| Formula | System | Method | Remark | Mean internuclear distance r of the bonds taking part in the stretch [Å] |
|---|---|---|---|---|
| α-cristobalite SiO2(101) with a single-silanol density of 4.9 nm⁻² | band of the Si-O stretch of OH bonded to Si (mixed with the motion of the slab's own bonds; the lower in wavenumber of 2 such; one mode per cell) at the reacting site after the step O-H* + SiH3(NiPr2) → O-SiH3* + HNiPr2, lateral cell size 1.6 nm² | rev-vdW-DF2 | another conformer than in r2SCAN+rVV10; the product may have lower forms | 1.644 |